DFT results

| Crystal | Symmetry | System | Method | Remark | Result |
|---|---|---|---|---|---|
| nickel incorporated on the aluminum sublattice at the Σ5 (210) symmetric tilt grain boundary about [001] in CsCl-type NiAl | - | 1.36 solute atoms per nm² | r2SCAN | - | minimum Ni-Ni distance 2.53 Å; nearest-neighbor Ni-Al distance (shortest) 2.60 Å; QTAIM (Bader) atomic charge of the Ni solute -0.63 e; expansion normal to the boundary relative to the clean boundary -0.04 Å |
| Σ13 (510)[001] symmetric tilt grain boundary in fluorite NiSi2 | - | - | r2SCAN | a lower structure may exist | minimum Ni-Ni distance 2.40 Å; nearest-neighbor Ni-Si distance (shortest) 2.22 Å; minimum Si-Si distance 2.29 Å |
| NiSi | Pnma | MnP-type structure, axes b < a < c, in tension along [001], other stresses relaxed | r2SCAN | - | shortest interatomic distance d(Ni–Ni) at the highest stress for pairs that were neighbours before straining 2.65 Å; largest separation of initially neighboring nickel atoms at the highest stress reached 2.98 Å; d_min(Ni–Si) at peak stress (neighbor pairs of the unstrained lattice) 2.33 Å; largest separation of initially neighbouring nickel and silicon atoms at the highest stress reached 2.46 Å; shortest interatomic distance d(Si–Si) at the highest stress for pairs that were neighbours before straining 2.59 Å; largest separation of initially neighboring silicon atoms at the highest stress reached 2.59 Å |
| Ni2P | P-62m | - | rev-vdW-DF2 | - | minimum Ni-Ni distance 2.610 Å; shortest Ni-P interatomic distance 2.200 Å; minimum P-P distance 3.360 Å |
| Ni | No. 225 | in tension along [110], other stresses relaxed | PBEsol | - | shortest interatomic distance d(Ni–Ni) at the highest stress for pairs that were neighbours before straining 2.44 Å; largest separation of initially neighboring nickel atoms at the highest stress reached 2.66 Å |